Task: estimate the r2SCAN result for EuPtBi [P63mc].
Answer: bulk modulus 56 GPa

Task: estimate the r2SCAN result for Pt3O4 [Pm-3n].
Answer: bulk modulus 240 GPa

Task: estimate the r2SCAN result for BaPt2Zn3 [Cmcm].
Answer: bulk modulus 76 GPa

Task: estimate the r2SCAN result for orthorhombic CsP2O4N [Pmn21, orthorhombic].
Answer: bulk modulus 29 GPa